Computed values

* gaseous CH2(SiMe3)2⁺, doublet, cation of: bis(trimethylsilyl)methane: ωB97X-D3(BJ) per-atom Si Hirshfeld spin population 0.11, Hirshfeld ρ<sub>s</sub>(CH<sub>2</sub> group) 0.48